DFT results

## a-GaZnO (Ga:Zn = 1:1), Ga atom (bonded to 5 O; 4.00 Å from the defect) at interstitial H (charge -1; as H on metal; nearest metals Zn at 1.6 Å, Ga at 2.1 Å, Ga at 2.4 Å, Zn at 3.0 Å and Zn at 3.1 Å)
r²SCAN results
remark: not checked against measurements; a learned potential made the glass; usually not the lowest form at this charge; without the cell's charged background, about 0.2 eV higher per unit of positive charge; with the core hole its sign may differ
initial-state Ga 1s binding-energy shift (relative to its element's mean in the defect-free film): -0.29 eV
initial-state Ga 1s binding-energy shift (relative to the same atom without the defect): 0.00 eV

## amorphous oxide with a metal composition of In:Ga:Zn = 1:1:4, Ga atom (bonded to 4 O; 3.94 Å from the defect) at an O vacancy with one H 3.0 Å away (charge -1; as H on metal; the missing O was bonded to 1 In and 2 Zn; the metals nearest to the vacant site are In at 1.5 Å, Zn at 1.7 Å, Zn at 2.6 Å, Ga at 3.1 Å and Zn at 3.1 Å)
r²SCAN results
remark: not checked against measurements; a learned potential made the glass; metals trap two of the electrons, and in HSE06 such forms are almost never as stable as charge +1; without the cell's charged background, about 0.2 eV higher per unit of positive charge; with the core hole its sign may differ
initial-state Ga 1s binding-energy shift (relative to its element's mean in the defect-free film): 0.39 eV
initial-state Ga 1s binding-energy shift (relative to the same atom without the defect): -0.38 eV

## amorphous oxide with a metal composition of In:Ga:Zn = 1:1:2, Ga atom (bonded to 4 O; 3.18 Å from the defect) at an O vacancy holding one H (charge -1; as H on metal; the missing O was bonded to 1 In, 1 Ga and 1 Zn; nearest metals Ga at 1.7 Å, In at 2.2 Å, Zn at 2.4 Å, Zn at 3.1 Å and Zn at 3.2 Å)
r²SCAN results
remark: not checked against measurements; a learned potential made the glass; it may ionize in a larger cell; metals trap two of the electrons, and in HSE06 such forms are almost never as stable as charge +1; without the cell's charged background, about 0.2 eV higher per unit of positive charge; with the core hole its sign may differ
initial-state Ga 1s binding-energy shift (relative to its element's mean in the defect-free film): -0.46 eV
initial-state Ga 1s binding-energy shift (relative to the same atom without the defect): -0.17 eV

## amorphous In-Ga-Zn oxide (In:Ga:Zn = 3:2:1), Ga atom (bonded to 4 O; 3.08 Å from the defect) at interstitial H (charge +1; as a hydroxyl; nearest metals Ga at 2.4 Å, Zn at 2.5 Å, Ga at 2.8 Å, Zn at 2.9 Å and Ga at 3.1 Å)
r²SCAN results
remark: not checked against measurements; a learned potential made the glass; without the cell's charged background, about 0.2 eV higher per unit of positive charge; with the core hole its sign may differ
initial-state Ga 1s binding-energy shift (relative to its element's mean in the defect-free film): 0.22 eV
initial-state Ga 1s binding-energy shift (relative to the same atom without the defect): 0.07 eV

## a-GaZnO (Ga:Zn = 2:1), Ga atom (bonded to 4 O and 1 H; to 5 O without the defect; 1.95 Å from the defect) at an O vacancy holding one H (charge +1; as H on metal; the missing O was bonded to 3 Ga; nearest metals Ga at 1.7 Å, Ga at 2.1 Å, Ga at 3.0 Å, Ga at 3.0 Å and Zn at 3.1 Å)
r²SCAN results
remark: not checked against measurements; a learned potential made the glass; without the cell's charged background, about 0.2 eV higher per unit of positive charge; with the core hole its sign may differ
initial-state Ga 1s binding-energy shift (relative to its element's mean in the defect-free film): 0.49 eV
initial-state Ga 1s binding-energy shift (relative to the same atom without the defect): 0.33 eV

## amorphous In-Ga oxide (In:Ga = 1:1), Ga atom (bonded to 5 O; 2.72 Å from the defect) at an O vacancy holding two H (charge +2; as one H on metal and a hydroxyl; the missing O was bonded to 2 In and 1 Ga; nearest metals Ga at 1.8 Å, In at 2.3 Å, In at 2.9 Å, In at 3.7 Å and Ga at 3.7 Å)
r²SCAN results
remark: not checked against measurements; a learned potential made the glass; without the cell's charged background, about 0.2 eV higher per unit of positive charge; with the core hole its sign may differ
initial-state Ga 1s binding-energy shift (relative to its element's mean in the defect-free film): -0.14 eV
initial-state Ga 1s binding-energy shift (relative to the same atom without the defect): 0.28 eV

## Ga2O3 with an amorphous structure, Ga atom (bonded to 4 O; 3.18 Å from the defect) at interstitial H (charge -1; as a hydroxyl; nearest metals Ga at 2.4 Å, Ga at 2.5 Å, Ga at 2.7 Å, Ga at 2.9 Å and Ga at 3.2 Å)
r²SCAN results
remark: not checked against measurements; a learned potential made the glass; metals trap two of the electrons; includes a lasting rearrangement of the glass; without the cell's charged background, about 0.2 eV higher per unit of positive charge; with the core hole its sign may differ
initial-state Ga 1s binding-energy shift (relative to its element's mean in the defect-free film): -0.04 eV
initial-state Ga 1s binding-energy shift (relative to the same atom without the defect): -0.52 eV

## amorphous oxide with a metal composition of In:Ga:Zn = 1:4:1, Ga atom (bonded to 5 O; to 4 O without the defect; 3.77 Å from the defect) at interstitial H (charge -1; as H on metal; nearest metals Ga at 1.6 Å, Ga at 1.8 Å, Zn at 2.8 Å, Ga at 3.1 Å and In at 3.2 Å)
r²SCAN results
remark: not checked against measurements; a learned potential made the glass; usually not the lowest form at this charge; without the cell's charged background, about 0.2 eV higher per unit of positive charge; with the core hole its sign may differ
initial-state Ga 1s binding-energy shift (relative to its element's mean in the defect-free film): -0.01 eV
initial-state Ga 1s binding-energy shift (relative to the same atom without the defect): -0.45 eV